Computed values

NiAg (space group R-3m), +0.5% uniaxial strain along [0001] by EAM (force field) => volume 14.6 Å³/atom
TiNbSi2 (space group Cmmm), -1.2% biaxial strain in the (001) plane by LAK => volume 15.4 Å³/atom